Computed values

Within HSEsol, LiH2N (space group P-42_1m) is found to have a calculated minimum vertical band gap of 5.083 eV.

Within mBJ, Al2BP3 (space group I-4m2) is found to have a directional harmonic mean hole mass ⟨1/mh*⟩⁻¹ of 0.405 mₑ.